Crystal  System  Functional  Remark  Standard deviation σ of ΔE_f(q = 0) over sites adjoining voids [eV]
interstitial N2 in amorphous Ga-Zn-O (Ga:Zn = 1:1)  E_C − E_F = 0 eV, reference: N2(g)  HSE06 (relaxed in HSE06)  a learned potential made the glass; not checked against measurements; without dispersion  0.30